Simulation summary

TlWH2Cl8 (No. 2) by r2SCAN+U+rVV10 => net spin moment 0.08 μ_B/atom
Rb2Pd(NO2)2Cl2 (No. 64) by r²SCAN => energy above the hull (EAH) 48 meV per atom, cohesive energy 3.67 eV atom⁻¹, mass density 3.25 g/cm^3